Computed values

quartz-type germanium(IV) oxide, S diffusing interstitially, path: the lowest for long-range travel along one line, charge 0
functional: DFT (r2SCAN)
remark: a rival form or path lies close; not checked against measurements
diffusion barrier at -1.5% volume change under isotropic (hydrostatic) strain: 1.001 eV
diffusion barrier at +1.5% volume change under isotropic (hydrostatic) strain: 1.061 eV
migration energy at -2% biaxial strain in the (001) plane: 0.879 eV
migration energy at +2% biaxial strain in the (001) plane: 1.184 eV
migration energy at -1% strain under uniaxial stress along [100], most favorable orientation: 1.023 eV
migration energy at +1% strain under uniaxial stress along [100], most favorable orientation: 1.087 eV